{"compound": "InGaZnO₄ in a low-density amorphous state at 4.75 g/cm³", "system": "Ga atom (bonded to 4 O; 3.69 Å from the defect) at an O vacancy holding two H (charge 0; as two H on metals; the missing O was bonded to 2 In and 1 Zn; nearest metals In at 2.1 Å, In at 2.5 Å, Zn at 2.5 Å, Zn at 2.6 Å and Zn at 3.7 Å)", "method": "r2SCAN", "remark": "such values missed their lab check; a learned potential made the glass", "⁷¹Ga C_Q [MHz]": 10.1, "ηQ": 0.16}